Calculated properties

| Compound | Space group | Theory | Heat of formation [eV/atom] | experiment |
|---|---|---|---|---|
| chalcopyrite ZnGeP2 | I-42d | r²SCAN | -0.3 | formation enthalpy = -96.7 kJ/mol |
| fluorite-type PtGa$_{2}$ | - | r²SCAN | -0.6 | - |
| AgGa$_{2}$P$_{5}$ | I$\bar{4}$2m | HSE06+D3 | -0.2 | - |
| BaWSiN$_{4}$ | P6$_{3}$ | r²SCAN | -1.1 | - |
| ZnGe$_{2}$O$_{2}$N$_{2}$ | R$\bar{3}$m | HSE06+D3 | -0.9 | - |
| La3Cu3Bi2Sb2 | I213 | r²SCAN+rVV10 | -0.9 | - |
| Nb2Mo2O11 | P-1 | r²SCAN+U | -2.4 | - |
| HgGa2O4 | Fd-3m | r²SCAN | -1.6 | - |
| Zn3GeP2Se2 | P-4m2 | r²SCAN+rVV10 | -0.5 | - |
| wolframite-type iron(II) molybdate | - | r²SCAN+U | -1.8 | FeMoO4 (phase not stated): formation enthalpy = -1075 kJ/mol (298 K) |
| Be2PdS3 | P42/mmc | r²SCAN | -1.0 | - |
| MgPtSi$_{6}$ | R$\bar{3}$ | r²SCAN | -0.2 | - |
| Ca2Zr7O16 | P-1 | r²SCAN | -3.6 | - |
| Tl$_{2}$PbO$_{2}$ | Cm | rev-vdW-DF2 | -0.8 | - |
| YIrTe | F$\bar{4}$3m | r²SCAN+rVV10 | -1.0 | - |
| Pt$_{2}$InSbSe$_{2}$ | P2$_{1}$ | r²SCAN | -0.6 | - |